Cd substituting for Pt (Cd_{Pt}) in A15 V3Pt (on 1 of 8 sublattice sites) was studied in r²SCAN+SOC (remark: doubtful: it includes the strain energy of another functional's geometry), where its ΔE_sub equals 3.1 eV.
Ga substituting for Ni (Ga_{Ni}) in 2H-barium nickelate (space group P63/mmc) (on 1 of 6 sublattice sites) was studied in r²SCAN+rVV10 (remark: doubtful: it includes the strain energy of another functional's geometry), where its ΔE_sub equals -0.6 eV.
Within DFT (PBEsol), Na substituting for Mg (Na_{Mg}) (site 1 of 2) in magnesium orthosilicate (space group P-3m1) (on 1 of 12 sublattice sites) is found to have a ΔE_sub of 4.3 eV.
Within DFT (PBEsol), Zn substituting for Al (Zn_{Al}) (next to 6 Al, 3 Cu and 3 Ti) in Ti2CuAl (space group P3m1) (on 1 of 8 sublattice sites) is found to have a ΔE_sub of 0.4 eV.
Zn substituting for Cu (Zn_{Cu}) in auricupride (AuCu3) (on 1 of 24 sublattice sites) was studied in r2SCAN meta-GGA (remark: doubtful), where its ΔE_sub equals -0.3 eV.
Bi substituting for Se (Bi_{Se}) (6-fold site) in BaCu4Se3 (space group Cmcm) (on 1 of 12 sublattice sites) was studied in HSE06 hybrid DFT (remark: doubtful: it includes the strain energy of another functional's geometry), where its ΔE_sub equals 2.0 eV.
Al substituting for Si (Al_{Si}) in K2SiP2 (space group Ibam) (on 1 of 6 sublattice sites) was studied in HSE06 hybrid DFT (remark: doubtful: it includes the strain energy of another functional's geometry), where its ΔE_sub equals 0.4 eV.
Mo substituting for Al (site 2 of 2) in D022 TiAl3 (space group I4/mmm) (1 in 27) was studied in DFT (PBEsol), where its ΔE_sub equals 1.4 eV.